Simulation summary

Sc(Me-amd)3 adsorbed on Al/Sc-terminated Al3Sc(111), Me-amd: N,N'-dimethylacetamidinate | rev-vdW-DF2 | longest Sc-C bond length within the adsorbate 2.65 Å | longest C-C bond length within the adsorbate 1.51 Å